First-principles data

1. hydroxylated (101) face of α-cristobalite SiO$_2$ with 4.9 OH nm⁻² present as single silanols, band of the antisymmetric C-H stretch of CH3 bonded to N (the 2nd highest in wavenumber of 3 such; 3 modes per cell) at the reacting site after the step Hf-O-H* + SiH(NMe2)3 → Hf-O-SiH(NMe2)2* + HNMe2 (earlier: HfCl4 binds at O-H and loses Cl as HCl, then H2O replaces the grafted group's Cl with OH, releasing HCl (three times)), 1.6 nm² surface cell: DFT-PBEsol (remark: not checked against measurements; the product may have lower forms) IR intensity per cell with the field normal to the surface 33 km/mol